According to r2SCAN with HSE06 band edges, the O_P defect in SrP₂ [P2₁/c, monoclinic] (crystallographic site 4e at (0.29, 0.63, 0.93), synthesis conditions most favoring the defect) (remark: further charges may be stable) has an energy of formation for net charge +1 with the electron chemical potential at the VBM of 1.24 eV and an energy of formation for net charge -1 with the electron chemical potential at the VBM of 2.56 eV.
According to r2SCAN with HSE06 band edges, Sm on the Ag site in 3R-AgAlO2 (in equilibrium with the host's decomposition products) (remark: further charges may be stable) has an energy of formation for net charge +2 with the electron chemical potential at the VBM of 2.69 eV, an energy of formation for net charge +1 with the electron chemical potential at the VBM of 4.77 eV and an energy of formation for net charge 0 with the electron chemical potential at the VBM of 7.30 eV.
At the r2SCAN with HSE06 band edges level, the V_O defect in 2H-BaNiO₃ (Δμ at the growth limit of lowest defect ΔHf) shows an energy of formation for net charge +2 with the electron chemical potential at the VBM of -2.34 eV, an energy of formation for net charge +1 with the electron chemical potential at the VBM of -1.21 eV, an energy of formation for net charge 0 with the electron chemical potential at the VBM of 0.58 eV and an energy of formation for net charge -1 with the electron chemical potential at the VBM of 3.04 eV.
According to r2SCAN with HSE06 band edges, the Sn_In defect in Ba₃In₂O₆ [I4/mmm, tetragonal] (Δμ at the growth limit of lowest defect ΔHf) has an energy of formation for net charge +1 with the electron chemical potential at the VBM of -1.52 eV and an energy of formation for net charge 0 with the electron chemical potential at the VBM of 0.57 eV.